Computed values

When Al6As2PSb3 (Pmm2) is calculated with DFT-PBE, the mean atomic volume is 26.1 Å³/atom.